RPBE on rescaled r2SCAN geometries run on PtAl₂ [Fm3̄m], C bound to the Pt vacancy (remark: not checked against measurements; the lowest interstitial has a host atom off its site, which may take a high barrier to reach; in the undisturbed crystal it would dissolve less, bind to vacancies more strongly and perhaps move faster) finished: log10 of the vacancy concentration per host atom required to trap 50% of the C at 100 °C = -27.9, log10 of the vacancy concentration per host atom required to trap 50% of the C at 400 °C = -15.3, log10 of the vacancy concentration per host atom required to trap 50% of the C at 800 °C = -9.5
DFT-r2SCAN run on ZrSi₂ [Cmcm], C bound to the Zr vacancy (remark: not checked against measurements) finished: log10 of the vacancy concentration per host atom required to trap 50% of the C at 100 °C = -17.3, log10 of the vacancy concentration per host atom required to trap 50% of the C at 400 °C = -9.9, log10 of the vacancy concentration per host atom required to trap 50% of the C at 800 °C = -6.5
r2SCAN+rVV10 on rescaled r2SCAN geometries run on Mo3Al [Pm-3n], C trapped at a vacancy of Mo (remark: not checked against measurements) finished: log10 of the vacancy concentration per host atom required to trap 50% of the C at 100 °C = -26.3, log10 of the vacancy concentration per host atom required to trap 50% of the C at 400 °C = -14.9, log10 of the vacancy concentration per host atom required to trap 50% of the C at 800 °C = -9.6